Within r2SCAN+rVV10, a vacuum-separated ZrO2 (011) slab containing 8 cation planes and constructed from the non-centrosymmetric orthorhombic structure (space group Pca2_1) (top and bottom surfaces each losing 3 O per 38 Å² cell and gaining 2 F per O lost, polar direction c) (remark: not checked against measurements) is found to have a distance between cation planes 7 and 8, counting from the positively polarised side of 1.944 Å.

Within r2SCAN+rVV10, a vacuum-separated Hf0.5Zr0.5O2 (101) slab containing 8 cation planes and constructed from the non-centrosymmetric orthorhombic structure (space group Pca2_1) (+1.5% in-plane biaxial strain, no adsorbates, polar axis along [001], Hf and Zr on alternating planes) (remark: not checked against measurements; it may have no barrier to the lower form; only metastable) is found to have a distance between cation planes 7 and 8, counting from the positively polarised side of 1.532 Å.

Within r2SCAN+rVV10, a vacuum-separated HfO2 (011) slab containing 8 cation planes and constructed from the non-centrosymmetric orthorhombic structure (space group Pca2_1) (polar along c, each face carrying 1 H2O per 37 Å² surface cell) (remark: not checked against measurements) is found to have a distance between cation planes 7 and 8, counting from the positively polarised side of 1.584 Å.